Computed values

Gd(NO3)(OH)2 in P21 by r2SCAN => unit-cell edge length a 6.323 angstrom, c lattice constant 7.733 angstrom, angle between the a and c axes 96.50 deg